Relaxed structures from a DFT study of CH2CHC adsorbed on Si/Ti-terminated Ti5Si3(0001)

They can include metastable forms and reference structures, such as a clean host or a free molecule. Learned potentials proposed many of the starting structures, and made any amorphous part.

A slab (C3H3Si36Ti54, net moment 0.4 μB), relaxed in rev-vdW-DF2 with the first 48 atoms held:
96
Lattice="12.894 0 0 -6.447 11.1665 0 0 0 25" pbc="T T F"
Si 6.447 0.807 6
Si 2.525 1.458 6
Si 10.369 1.458 6
Ti 0 1.858 6
Ti 4.838 2.793 6
Ti 8.056 2.793 6
Si 0 4.529 6
Si 3.922 5.18 6
Si 8.972 5.18 6
Ti 6.447 5.58 6
Ti -1.609 6.515 6
Ti 1.609 6.515 6
Si 6.447 8.251 6
Si -2.525 8.902 6
Si 2.525 8.902 6
Ti 0 9.303 6
Ti -4.838 10.237 6
Ti 4.838 10.237 6
Ti 4.298 0 7.276
Ti 8.596 0 7.276
Ti -2.149 3.722 7.276
Ti 2.149 3.722 7.276
Ti -4.298 7.444 7.276
Ti 4.298 7.444 7.276
Ti 1.609 0.929 8.552
Ti 11.285 0.929 8.552
Ti 6.447 1.864 8.552
Si 3.922 2.264 8.552
Si 8.972 2.264 8.552
Si 0 2.915 8.552
Ti 4.838 4.651 8.552
Ti 8.056 4.651 8.552
Ti 0 5.586 8.552
Si -2.525 5.987 8.552
Si 2.525 5.987 8.552
Si 6.447 6.637 8.552
Ti -1.609 8.373 8.552
Ti 1.609 8.373 8.552
Ti 6.447 9.308 8.552
Si -3.922 9.709 8.552
Si 3.922 9.709 8.552
Si 0 10.36 8.552
Ti 4.298 0 9.829
Ti 8.596 0 9.829
Ti -2.149 3.722 9.829
Ti 2.149 3.722 9.829
Ti -4.298 7.444 9.829
Ti 4.298 7.444 9.829
Ti 4.87 2.813 11.035
Ti 8.006 2.821 11.036
Ti 6.443 5.557 11.022
Si 6.44 0.769 11.138
Si 2.566 1.479 11.124
Si 10.313 1.491 11.145
Ti -0.005 1.827 11.086
Si 0.004 4.504 11.075
Si 3.894 5.195 11.116
Si 9 5.201 11.104
Ti -1.577 6.528 11.081
Ti 1.584 6.532 11.082
Si 6.448 8.205 11.13
Si -2.535 8.908 11.062
Si 2.553 8.915 11.084
Ti 0.006 9.261 11.083
Ti -4.857 10.246 11.087
Ti 4.865 10.258 11.08
Ti 2.115 3.749 12.533
Ti -2.097 3.765 12.542
Ti 4.262 7.441 12.541
Ti -4.228 7.487 12.535
Ti -2.145 11.086 12.525
Ti 2.119 11.121 12.54
Ti 4.995 4.548 13.444
Ti 1.582 0.912 13.474
Ti 11.304 0.915 13.485
Si 3.88 2.225 13.506
Si 9.041 2.237 13.494
Ti 8.009 4.645 13.538
Ti 0.019 5.567 13.468
Si 6.468 6.71 13.512
Ti -1.631 8.384 13.469
Ti 1.639 8.366 13.471
Ti 6.445 9.345 13.477
Ti 6.391 1.845 13.652
Si 0.005 2.872 13.712
Si -2.473 6.015 13.696
Si 2.518 5.985 13.693
Si -3.965 9.735 13.736
Si 3.95 9.723 13.689
Si -0.002 10.29 13.713
C 6.769 3.702 14.688
C 6.102 2.977 15.701
H 7.519 1.37 15.893
C 6.475 1.674 16.023
H 5.152 3.361 16.113
H 5.852 1.046 16.658

A slab (C3H3Si36Ti54, net moment 2.6 μB), relaxed in rev-vdW-DF2 with the first 48 atoms held:
96
Lattice="12.894 0 0 -6.447 11.1665 0 0 0 25" pbc="T T F"
Si 6.447 0.807 6
Si 2.525 1.458 6
Si 10.369 1.458 6
Ti 0 1.858 6
Ti 4.838 2.793 6
Ti 8.056 2.793 6
Si 0 4.529 6
Si 3.922 5.18 6
Si 8.972 5.18 6
Ti 6.447 5.58 6
Ti -1.609 6.515 6
Ti 1.609 6.515 6
Si 6.447 8.251 6
Si -2.525 8.902 6
Si 2.525 8.902 6
Ti 0 9.303 6
Ti -4.838 10.237 6
Ti 4.838 10.237 6
Ti 4.298 0 7.276
Ti 8.596 0 7.276
Ti -2.149 3.722 7.276
Ti 2.149 3.722 7.276
Ti -4.298 7.444 7.276
Ti 4.298 7.444 7.276
Ti 1.609 0.929 8.552
Ti 11.285 0.929 8.552
Ti 6.447 1.864 8.552
Si 3.922 2.264 8.552
Si 8.972 2.264 8.552
Si 0 2.915 8.552
Ti 4.838 4.651 8.552
Ti 8.056 4.651 8.552
Ti 0 5.586 8.552
Si -2.525 5.987 8.552
Si 2.525 5.987 8.552
Si 6.447 6.637 8.552
Ti -1.609 8.373 8.552
Ti 1.609 8.373 8.552
Ti 6.447 9.308 8.552
Si -3.922 9.709 8.552
Si 3.922 9.709 8.552
Si 0 10.36 8.552
Ti 4.298 0 9.829
Ti 8.596 0 9.829
Ti -2.149 3.722 9.829
Ti 2.149 3.722 9.829
Ti -4.298 7.444 9.829
Ti 4.298 7.444 9.829
Ti -4.851 10.252 11.023
Ti 4.864 10.263 11.033
Si 6.446 0.804 11.054
Si 2.566 1.472 11.071
Si 10.327 1.475 11.108
Ti 0.005 1.799 11.074
Ti 4.858 2.819 11.076
Ti 8.025 2.825 11.073
Si -0.002 4.488 11.1
Si 3.881 5.199 11.105
Si 9.009 5.199 11.104
Ti 6.446 5.558 11.091
Ti -1.577 6.537 11.08
Ti 1.574 6.539 11.081
Si 6.447 8.233 11.137
Si -2.557 8.924 11.117
Si 2.563 8.929 11.123
Ti 0 9.286 11.086
Ti 4.383 0.021 12.523
Ti 8.515 0.038 12.521
Ti 4.311 7.424 12.541
Ti 8.581 7.432 12.544
Ti -2.12 3.682 12.552
Ti 2.108 3.688 12.551
Ti 1.715 0.906 13.489
Ti 6.437 1.847 13.46
Ti 4.838 4.693 13.474
Ti 8.058 4.703 13.476
Ti -0.001 5.552 13.483
Ti -1.582 8.349 13.47
Ti 1.579 8.346 13.469
Si 3.867 9.693 13.543
Ti 6.443 9.664 13.45
Ti 11.098 0.922 13.619
Si -3.868 9.701 13.564
Si 3.981 2.313 13.66
Si 8.881 2.331 13.679
Si 0.002 2.758 13.71
Si -2.496 5.988 13.659
Si 2.494 5.985 13.661
Si 6.445 6.652 13.698
Si 0.002 10.3 13.744
C 0.083 0.807 14.62
C 12.093 0.451 15.678
H 10.996 2.292 15.905
C 10.988 1.209 16.043
H 5.733 10.601 16.099
H 10.228 0.803 16.712

A slab (C3H3Si36Ti54, net moment 1.2 μB), relaxed in rev-vdW-DF2 with the first 48 atoms held:
96
Lattice="12.894 0 0 -6.447 11.1665 0 0 0 25" pbc="T T F"
Si 6.447 0.807 6
Si 2.525 1.458 6
Si 10.369 1.458 6
Ti 0 1.858 6
Ti 4.838 2.793 6
Ti 8.056 2.793 6
Si 0 4.529 6
Si 3.922 5.18 6
Si 8.972 5.18 6
Ti 6.447 5.58 6
Ti -1.609 6.515 6
Ti 1.609 6.515 6
Si 6.447 8.251 6
Si -2.525 8.902 6
Si 2.525 8.902 6
Ti 0 9.303 6
Ti -4.838 10.237 6
Ti 4.838 10.237 6
Ti 4.298 0 7.276
Ti 8.596 0 7.276
Ti -2.149 3.722 7.276
Ti 2.149 3.722 7.276
Ti -4.298 7.444 7.276
Ti 4.298 7.444 7.276
Ti 1.609 0.929 8.552
Ti 11.285 0.929 8.552
Ti 6.447 1.864 8.552
Si 3.922 2.264 8.552
Si 8.972 2.264 8.552
Si 0 2.915 8.552
Ti 4.838 4.651 8.552
Ti 8.056 4.651 8.552
Ti 0 5.586 8.552
Si -2.525 5.987 8.552
Si 2.525 5.987 8.552
Si 6.447 6.637 8.552
Ti -1.609 8.373 8.552
Ti 1.609 8.373 8.552
Ti 6.447 9.308 8.552
Si -3.922 9.709 8.552
Si 3.922 9.709 8.552
Si 0 10.36 8.552
Ti 4.298 0 9.829
Ti 8.596 0 9.829
Ti -2.149 3.722 9.829
Ti 2.149 3.722 9.829
Ti -4.298 7.444 9.829
Ti 4.298 7.444 9.829
Ti -1.58 6.536 11.03
Ti 1.586 6.532 11.023
Si 6.441 0.771 11.094
Si 2.563 1.478 11.106
Si 10.335 1.473 11.095
Ti 0 1.829 11.088
Ti 4.871 2.819 11.087
Ti 8.026 2.806 11.079
Si -0.001 4.502 11.124
Si 3.882 5.203 11.115
Si 9.001 5.201 11.121
Ti 6.437 5.562 11.088
Si 6.443 8.244 11.057
Si -2.563 8.925 11.096
Si 2.563 8.917 11.089
Ti 0.006 9.266 11.056
Ti -4.865 10.264 11.074
Ti 4.863 10.263 11.07
Ti 2.133 3.712 12.546
Ti 10.746 3.687 12.537
Ti 4.371 7.454 12.532
Ti 8.498 7.465 12.525
Ti 2.12 11.146 12.535
Ti -2.128 11.144 12.556
Ti 7.979 4.595 13.436
Ti 1.609 0.961 13.477
Ti 11.283 0.96 13.469
Ti 6.44 1.832 13.477
Ti 4.833 4.638 13.48
Ti -0.025 5.822 13.462
Si -2.63 5.948 13.527
Ti -1.695 8.283 13.54
Ti 1.653 8.366 13.499
Ti 6.444 9.306 13.458
Si 2.537 5.992 13.594
Si 3.971 9.745 13.646
Si 3.945 2.269 13.671
Si 8.934 2.257 13.676
Si -0.004 2.929 13.696
Si -3.971 9.736 13.667
Si -0.003 10.263 13.71
Si 6.438 6.571 13.758
C 0.097 8.434 14.711
C -1.405 6.716 15.409
H -0.549 5.97 15.461
C -0.956 8.076 15.591
H -2.198 6.349 16.072
H -1.414 8.743 16.33

A slab (C3H3Si36Ti54, net moment 2.6 μB), relaxed in rev-vdW-DF2 with the first 48 atoms held:
96
Lattice="12.894 0 0 -6.447 11.1665 0 0 0 25" pbc="T T F"
Si 6.447 0.807 6
Si 2.525 1.458 6
Si 10.369 1.458 6
Ti 0 1.858 6
Ti 4.838 2.793 6
Ti 8.056 2.793 6
Si 0 4.529 6
Si 3.922 5.18 6
Si 8.972 5.18 6
Ti 6.447 5.58 6
Ti -1.609 6.515 6
Ti 1.609 6.515 6
Si 6.447 8.251 6
Si -2.525 8.902 6
Si 2.525 8.902 6
Ti 0 9.303 6
Ti -4.838 10.237 6
Ti 4.838 10.237 6
Ti 4.298 0 7.276
Ti 8.596 0 7.276
Ti -2.149 3.722 7.276
Ti 2.149 3.722 7.276
Ti -4.298 7.444 7.276
Ti 4.298 7.444 7.276
Ti 1.609 0.929 8.552
Ti 11.285 0.929 8.552
Ti 6.447 1.864 8.552
Si 3.922 2.264 8.552
Si 8.972 2.264 8.552
Si 0 2.915 8.552
Ti 4.838 4.651 8.552
Ti 8.056 4.651 8.552
Ti 0 5.586 8.552
Si -2.525 5.987 8.552
Si 2.525 5.987 8.552
Si 6.447 6.637 8.552
Ti -1.609 8.373 8.552
Ti 1.609 8.373 8.552
Ti 6.447 9.308 8.552
Si -3.922 9.709 8.552
Si 3.922 9.709 8.552
Si 0 10.36 8.552
Ti 4.298 0 9.829
Ti 8.596 0 9.829
Ti -2.149 3.722 9.829
Ti 2.149 3.722 9.829
Ti -4.298 7.444 9.829
Ti 4.298 7.444 9.829
Ti -0.001 1.82 11.036
Ti -4.887 10.267 11.036
Ti 4.856 10.253 11.023
Si 6.45 0.776 11.084
Si 2.554 1.483 11.137
Si 10.342 1.474 11.116
Ti 4.876 2.809 11.083
Ti 8.03 2.807 11.082
Si 0.002 4.483 11.124
Si 3.912 5.186 11.063
Si 8.996 5.189 11.076
Ti 6.453 5.546 11.081
Ti -1.584 6.535 11.086
Ti 1.592 6.528 11.086
Si 6.443 8.217 11.104
Si -2.582 8.934 11.145
Si 2.565 8.924 11.13
Ti -0.004 9.269 11.08
Ti 4.322 0.049 12.54
Ti 8.582 0.032 12.541
Ti 10.707 3.737 12.534
Ti 2.221 3.759 12.525
Ti 4.297 7.363 12.535
Ti 8.584 7.379 12.542
Ti 11.455 0.842 13.444
Ti 6.47 1.843 13.471
Si 0.013 2.97 13.508
Ti 8.082 4.643 13.468
Ti 4.818 4.665 13.469
Ti 0.002 5.618 13.474
Ti -1.587 8.363 13.485
Ti 1.577 8.357 13.477
Ti 6.429 9.353 13.539
Si -3.863 9.663 13.494
Si 3.872 9.655 13.514
Ti 1.601 0.989 13.652
Si 3.983 2.302 13.713
Si 8.971 2.27 13.693
Si -2.485 6.004 13.711
Si 2.482 6.011 13.735
Si 6.449 6.579 13.697
Si 0.002 10.329 13.688
C -6.259 10.897 14.689
C 0.49 0.664 15.707
H 2.593 0.242 15.882
C 1.807 0.991 16.022
H -0.315 1.293 16.127
H 2.043 1.843 16.661

A slab (C3H3Si36Ti54, net moment 0.5 μB), relaxed in rev-vdW-DF2 with the first 48 atoms held:
96
Lattice="12.894 0 0 -6.447 11.1665 0 0 0 25" pbc="T T F"
Si 6.447 0.807 6
Si 2.525 1.458 6
Si 10.369 1.458 6
Ti 0 1.858 6
Ti 4.838 2.793 6
Ti 8.056 2.793 6
Si 0 4.529 6
Si 3.922 5.18 6
Si 8.972 5.18 6
Ti 6.447 5.58 6
Ti -1.609 6.515 6
Ti 1.609 6.515 6
Si 6.447 8.251 6
Si -2.525 8.902 6
Si 2.525 8.902 6
Ti 0 9.303 6
Ti -4.838 10.237 6
Ti 4.838 10.237 6
Ti 4.298 0 7.276
Ti 8.596 0 7.276
Ti -2.149 3.722 7.276
Ti 2.149 3.722 7.276
Ti -4.298 7.444 7.276
Ti 4.298 7.444 7.276
Ti 1.609 0.929 8.552
Ti 11.285 0.929 8.552
Ti 6.447 1.864 8.552
Si 3.922 2.264 8.552
Si 8.972 2.264 8.552
Si 0 2.915 8.552
Ti 4.838 4.651 8.552
Ti 8.056 4.651 8.552
Ti 0 5.586 8.552
Si -2.525 5.987 8.552
Si 2.525 5.987 8.552
Si 6.447 6.637 8.552
Ti -1.609 8.373 8.552
Ti 1.609 8.373 8.552
Ti 6.447 9.308 8.552
Si -3.922 9.709 8.552
Si 3.922 9.709 8.552
Si 0 10.36 8.552
Ti 4.298 0 9.829
Ti 8.596 0 9.829
Ti -2.149 3.722 9.829
Ti 2.149 3.722 9.829
Ti -4.298 7.444 9.829
Ti 4.298 7.444 9.829
Ti 4.863 2.823 11.015
Ti 8.045 2.815 11.018
Si -0.002 4.53 11.045
Si 2.567 1.486 11.138
Si 10.329 1.483 11.126
Ti -0.002 1.84 11.088
Si 3.882 5.199 11.077
Si 9.013 5.196 11.058
Ti 6.451 5.541 11.078
Ti -1.589 6.541 11.072
Ti 1.585 6.545 11.078
Si 6.444 8.22 11.093
Si -2.566 8.916 11.109
Si 2.567 8.92 11.115
Ti -0.001 9.282 11.107
Ti -4.868 10.261 11.073
Ti 4.872 10.266 11.079
Si 6.447 0.794 11.157
Ti -2.052 3.744 12.52
Ti 2.047 3.768 12.518
Ti -2.121 11.12 12.541
Ti 2.119 11.142 12.548
Ti 4.356 7.389 12.569
Ti 8.525 7.394 12.557
Ti 0.001 5.589 13.45
Ti 1.543 0.873 13.46
Ti 11.299 0.907 13.482
Si 3.814 2.224 13.455
Si 9.018 2.255 13.531
Ti 4.689 4.589 13.502
Ti 8.211 4.637 13.466
Ti -1.616 8.419 13.484
Ti 1.624 8.418 13.491
Ti 6.443 9.292 13.476
Si 3.947 9.704 13.648
Ti 6.401 2.18 13.664
Si -2.458 6.043 13.655
Si 2.463 6.037 13.685
Si -3.954 9.693 13.652
Si 0.001 10.361 13.741
Si 0 2.851 13.759
Si 6.435 6.435 13.769
C 6.532 4.548 14.553
C 5.733 3.727 15.382
H 4.655 3.984 15.604
C 6.207 2.504 15.93
H 7.246 2.452 16.261
H 5.5 1.852 16.448
